[r²SCAN on HSE06 geometries] cubic yttria, nearest-neighbor F_O–Zr_Y pair, charge -1, spin 1/2, on the Y site with 6 O at a mean 2.28 Å, about C1 symmetry, nucleus: Y with 6 O at 2.24 to 2.39 Å, 3.77 Å from the atom with the most spin (remark: hardly checked against measurements for such a metal; the orbital term is left out, and may be large; the isotropic part lacks core polarization): ⁸⁹Y isotropic hyperfine coupling constant = -24.1 MHz, axial component b of the ⁸⁹Y hyperfine tensor (where A∥ = a + 2b) = -3.19 MHz